DFT results

r2SCAN+rVV10 gives an unsupported 8-cation-layer (011) slab cleaved from ferroelectric o-HfO2 (Pca21) (spontaneous polarization along c, positive termination takes up 1 NH2⁻ and negative termination 1 H⁺, both per 37 Å²) (remark: not checked against measurements) a ⟨q_Bader⟩ of cations in cation layer 1 (numbered from the surface that P points to) of 2.58 e, a ⟨q_Bader⟩ of cations in cation layer 2 (numbered from the surface that P points to) of 2.64 e, a ⟨q_Bader⟩ of cations in cation layer 3 (numbered from the surface that P points to) of 2.66 e, a ⟨q_Bader⟩ of cations in cation layer 4 (numbered from the surface that P points to) of 2.66 e, a ⟨q_Bader⟩ of cations in cation layer 5 (numbered from the surface that P points to) of 2.66 e and a ⟨q_Bader⟩ of cations in cation layer 6 (numbered from the surface that P points to) of 2.66 e.
r2SCAN+rVV10 gives an unsupported (100) nanosheet comprising 6 cationic layers of m-ZrO2 (P21/c) (1x2 slab supercell without adsorbates) (remark: not checked against measurements) a mean cation Bader charge QB in cation layer 1 from the surface, averaged over the upper and lower faces of 2.58 e, a mean cation Bader charge QB in cation layer 2 from the surface, averaged over the upper and lower faces of 2.66 e and a mean cation Bader charge QB in cation layer 3 from the surface, averaged over the upper and lower faces of 2.67 e.
r2SCAN+rVV10 predicts that a substrate-free Hf0.5Zr0.5O2 film 8 cation layers thick, cut parallel to the (001) plane of the non-polar Pbcn crystal (indexing cell: 5.0 × 5.7 × 5.2 Å, cation order: alternating Hf/Zr planes, adsorbates: none) (remark: not checked against measurements) has a mean cation Bader charge QB in cation layer 1 from the surface, averaged over the upper and lower faces of 2.60 e, a mean cation Bader charge QB in cation layer 2 from the surface, averaged over the upper and lower faces of 2.67 e, a mean cation Bader charge QB in cation layer 3 from the surface, averaged over the upper and lower faces of 2.68 e and a mean cation Bader charge QB in cation layer 4 from the surface, averaged over the upper and lower faces of 2.68 e.